rev-vdW-DF2 run on S-for-Si substitution at one site 5.4 Å below the Si-terminated C49-TiSi2(021) surface, b the longest axis and a the shortest (remark: the real surface would probably be partly covered by its own adatoms) finished: height h of S above the top atoms of the bare surface = -5.36 Å, S offset from the lattice site = 0.16 Å, distance from the sulfur atom to its nearest silicon neighbor = 2.44 Å, distance from the sulfur atom to its nearest titanium neighbor = 2.56 Å, q_Bader(S) = -1.22 e, maximum relaxation distance of any host atom = 0.47 Å
rev-vdW-DF2 run on saddle point for S migration into the W(100) surface, sulfur at 1.2 atoms/nm², between the lowest-energy surface site and the lowest-energy site 2.15–4.3 Å deep (remark: the saddle leads to a state with a displaced host atom) finished: height h of S above the top atoms of the bare surface = -1.79 Å, distance from the sulfur atom to its nearest tungsten neighbor = 2.26 Å, q_Bader(S) = -1.00 e
rev-vdW-DF2 run on S/Co(0001) (ferromagnetic), S at 2.1 at./nm², strongest binding site finished: height h of S above the top atoms of the bare surface = 1.67 Å, distance from the sulfur atom to its nearest cobalt neighbor = 2.18 Å, q_Bader(S) = -0.49 e, change in the slab's magnetic moment = -0.5 Bohr magnetons